According to DFT-r2SCAN, the carbon–carbon complex (C_O–C_O) in HfZrO₄ (space group Pc, #7) (polar orthorhombic phase, Hf and Zr in alternate (001) planes, charge 0, at a 4-fold site of O, C1 symmetry, atom: the other of the defect's two C, with 1 C, 2 Zr and 2 Hf as neighbours) has an on-site IFC along the stiffest principal axis (rest of the lattice fixed) of 48.4 eV/Å², an on-site force constant along the intermediate principal axis (all other atoms fixed) of 23.0 eV/Å² and a smallest eigenvalue of the on-site force-constant matrix with all other atoms held fixed of 7.61 eV/Å².
At the DFT-r2SCAN level, HfO2 (space group P21/c) (baddeleyite structure, axes a < b < c, β = 100°, in shear on (101) along [010], other stresses relaxed) shows an elastic strain energy per atom at a shear strain of 16.5% of 89.8 meV per atom and an elastic strain energy per atom at a shear strain of 17.5% of 98.7 meV per atom.
According to DFT-r2SCAN, a Zn atom (bonded to 4 O; 3.15 Å from the defect) at an O vacancy (charge +2; the missing O was bonded to 2 In and 2 Zn; nearest metals In at 2.4 Å, Zn at 2.4 Å, In at 2.4 Å, Zn at 2.5 Å and Zn at 3.2 Å) in amorphous InGaZnO4 (cooled at 270 K/ps) (remark: such values missed their lab check; a learned potential made the glass) has a ⁶⁷Zn C_Q of 13.7 MHz and an asymmetry η_Q of the quadrupole coupling tensor of 0.50.
At the DFT-r2SCAN level, Zr on Si's site next to interstitial O in alpha-quartz SiO2 (space group P3221) (charge -2) shows a Bader charge on a single O atom at 0.6 Å from the defect centre of -1.50 e, a Bader charge on a single Si atom at 1.4 Å from the defect centre of 3.21 e, a Bader charge on a single O atom at 2.2 Å from the defect centre of -1.62 e, a Bader charge on a single O atom at 2.3 Å from the defect centre of -1.44 e, a Bader charge on a single O atom at 2.6 Å from the defect centre of -1.61 e and a Bader charge on a single O atom at 2.7 Å from the defect centre of -1.51 e.